| compound | space group | system | method | result |
|---|---|---|---|---|
| CaMg3 | P63/mmc | - | r2SCAN | length of lattice vector a 6.853 angstrom; lattice parameter c 5.284 angstrom; D<sub>calc</sub> 1.746 g/cc; average nearest-neighbor distance 3.270 angstrom; closest atom–atom distance 3.237 angstrom |
| InLaY<sub>2</sub> | I-4m2, No. 119 | V<sub>La</sub><sup>0</sup> defect, supercell of 36 atoms | PBEsol | N(E) within ~0.4 eV of E<sub>F</sub> 1.187 states/eV per atom |